Calculated properties

- In-Ga-Zn oxide (amorphous, 10:1:1 metal atomic ratio), H atom (neighbours Ga at 1.59 Å (which has 3 O), Ga at 1.92 Å (4 O); nearest O at 2.36 and 2.48 Å) at an O vacancy holding two H (charge 0; as two H on metals; the missing O was bonded to 2 Ga and 1 Zn; nearest metals Ga at 1.6 Å, Ga at 2.1 Å, Zn at 2.1 Å, Ga at 3.2 Å and In at 3.5 Å): LAK on r²SCAN geometries (remark: such values missed their lab check, which had only other elements; a learned potential made the glass; includes a lasting rearrangement of the glass) electric quadrupole coupling constant C_Q of the ²H nucleus 0.088 MHz, η (EFG) 0.11